DFT results

At the HSE06 level, O-site C with added H close to the a-Al$_{2}$O$_{3}$/a-InGaZnO$_{4}$ interface (z = 1.2 Å into amorphous InGaZnO$_{4}$, with z = 0 at interface 1) (remark: one site in one model) shows a total spin magnetisation in charge state +4 of 1 μB and a maximum on-site spin moment from Hirshfeld partitioning, on C, charge state +4 of 0.31 μB. At the HSE06 level, substitutional Ru on the Se site in freestanding 2H-MoSe$_{2}$ monolayer (remark: such sites, shapes and spins missed their lab check) shows a total magnetic moment (spin only) in charge state +1 of 3 μB, a nearest-neighbor Ru–Mo distance in charge state +1 of 2.63 Å, a Bader charge of Ru for the defect in charge state +1 of 0.17 e, a total magnetic moment (spin only) in charge state 0 of 2 μB, a nearest-neighbor Ru–Mo distance in charge state 0 of 2.64 Å and a Bader charge of Ru for the defect in charge state 0 of 0.03 e. At the HSE06 level, Sn substituting for Ga near the a-Al$_{2}$O$_{3}$/a-InGa$_{3}$Zn$_{2}$O$_{8}$ interface (distance to interface 1 = 1.1 Å, in a-InGa$_{3}$Zn$_{2}$O$_{8}$, O coordination number 4) (remark: one site in one model) shows a total spin magnetisation in charge state +1 of 0.00 μB, a closest-neighbor bond length of the Sn atom, to O, charge state +1 of 1.978 Å and an IAO charge of the Sn atom, charge state +1 of 1.81 e. According to HSE06, Ga substituting for Hf near the a-HfO$_{2}$/a-In$_{3}$GaZn$_{2}$O$_{8}$ interface (distance to interface 1 = 1.9 Å, in a-HfO$_{2}$, O coordination number 8) (remark: one site in one model) has a total spin magnetisation in charge state 0 of 1 μB, a closest-neighbor bond length of the Ga atom, to O, charge state 0 of 1.821 Å, an IAO charge of the Ga atom, charge state 0 of 1.01 e and a maximum on-site spin moment from Hirshfeld partitioning, on O, charge state 0 of 0.61 μB. According to HSE06, Al_Sn in free-standing puckered monolayer SnS (remark: such sites, shapes and spins missed their lab check) has a total magnetic moment (spin only) in charge state +1 of 0.0 μB, a nearest-neighbor Al–S distance in charge state +1 of 2.25 Å, a Bader charge of Al for the defect in charge state +1 of 2.32 e, a total magnetic moment (spin only) in charge state 0 of 1 μB, a nearest-neighbor Al–S distance in charge state 0 of 2.24 Å and a Bader charge of Al for the defect in charge state 0 of 2.32 e. According to HSE06, a V_O + SH complex near the a-SiO$_{2}$/a-InGaZnO$_{4}$ interface (z = 0.8 Å into amorphous InGaZnO$_{4}$, with z = 0 at interface 1) (remark: one site in one model; the passivant doesn't stay bonded at the defect) has a total spin magnetisation in charge state +4 of 1 μB and a maximum on-site spin moment from Hirshfeld partitioning, on S, charge state +4 of 0.70 μB. At the HSE06 level, a near-interface N vacancy with incorporated H in the Si$_{2}$N$_{2}$O/Si(001) stack (in the silicon, 0.2 Å away from interface 1) (remark: one site in one model; the defect moves or rebonds away from this site) shows a total spin magnetisation in charge state 0 of 0.00 μB, a closest-neighbor bond length of the H atom, to Si, charge state 0 of 1.480 Å and an IAO charge of the H atom, charge state 0 of -0.12 e. At the HSE06 level, near-interface O interstitial in Si$_{4}$O$_{5}$N$_{2}$/Si(001) (on the a-Si$_{4}$O$_{5}$N$_{2}$ side, 0.1 Å from interface 1, bonds to Si: 2 at charge 0, 2 at charge -2) (remark: one site in one model; its rebonding leaves an atom further out short of a bond) shows a total spin magnetisation in charge state -2 of 0.00 μB, a closest-neighbor bond length of the O atom, to Si, charge state -2 of 1.660 Å and an IAO charge of the O atom, charge state -2 of -0.93 e. According to HSE06, a Si vacancy near the interface of Al2O3 on 4H-SiC(0001) (4.0 Å into the 4H-SiC from interface 2, the C face, (000-1), of 4H-SiC against Al2O3, at a site bonded to 4 C) (remark: one site in one model; the defect moves or rebonds away from this site; involves a charge that breaks a bond of the interface's own) has a total spin magnetisation in charge state -2 of 0.00 μB and a minimum C–C distance across the vacancy (q = -2) of 1.49 Å. According to HSE06-D3(BJ) on r2SCAN+rVV10 geometries, one Si atom on a free-standing graphene sheet with the six carbons of one ring removed (atom at the site where it lands) (remark: the spin state depends on the k-mesh) has a total m$_{spin}$ of 0.00 μB, a largest absolute site moment pointing against the main moment, in its PAW sphere of 0.57 μB and a max. local moment magnitude (PAW sphere) of 0.58 μB. According to HSE06, P on In's site near the interface of pseudomorphic In0.5Ga0.5As on InP(001) (6.8 Å into the InP from interface 1, at a site bonded to 4 P) (remark: one site in one model) has a total spin magnetisation in charge state -1 of 1 μB, a shortest bond length of the P atom, to P, charge state -1 of 2.280 Å, an IAO charge of the P atom, charge state -1 of 0.01 e and a maximum on-site spin moment from Hirshfeld partitioning, on P, charge state -1 of 0.30 μB. At the HSE06 level, a Ga vacancy with added 3 H near the interface of Al$_{2}$O$_{3}$ on GaN(0001) (depth 0.8 Å in the GaN, Ga-polar (0001) face against Al$_{2}$O$_{3}$, interface 1) (remark: one site in one model; the defect moves or rebonds away from this site) shows a total spin magnetisation in charge state +4 of 2 μB and a maximum on-site spin moment from Hirshfeld partitioning, on N, charge state +4 of 1.20 μB. At the HSE06 level, an O vacancy near the interface of Al2O3 on In0.5Ga0.5As(110) (0.8 Å into the amorphous Al2O3 from interface 2, the lower (110) face of In0.5Ga0.5As against Al2O3, at a site bonded to 2 Al + 1 Ga) (remark: one site in one model) shows a total spin magnetisation in charge state -2 of 0.00 μB and a d$_{min}$(Al-Ga) across the vacancy, q = -2 of 2.50 Å. At the HSE06 level, a C dangling bond (backed by three Si, a C adatom over a second-layer C) with B in place of the C near the interface of SiO2 on the polar faces of 4H-SiC (a-SiO$_{2}$, 0.4 Å from interface 1 with the Si-terminated (0001) face of 4H-SiC) (remark: one site in one model) shows a total spin magnetisation in charge state -1 of 1 μB, a closest-neighbor bond length of the B atom, to Si, charge state -1 of 2.096 Å, an IAO charge of the B atom, charge state -1 of -0.68 e and a maximum on-site spin moment from Hirshfeld partitioning, on B, charge state -1 of 0.68 μB. At the HSE06 level, V_O with 2 added F near the m-HfO$_{2}$(001)/a-SiO$_{2}$ interface (z = 0.6 Å into amorphous SiO$_{2}$, with z = 0 at interface 1) (remark: one site in one model) shows a total spin magnetisation in charge state -2 of 0.00 μB. At the HSE06 level, V_O with added F near the a-HfO$_{2}$/a-InGaZnO$_{4}$ interface (z = 2.0 Å into amorphous InGaZnO$_{4}$, with z = 0 at interface 2) (remark: one site in one model) shows a total spin magnetisation in charge state +1 of 0.00 μB, a closest-neighbor bond length of the F atom, to Ga, charge state +1 of 2.037 Å and an IAO charge of the F atom, charge state +1 of -0.51 e.